First-principles data

DFT-PBEsol predicts that TiRh4ZnInGa (space group I-4m2, No. 119) has a formation energy per atom of -0.65 eV/atom.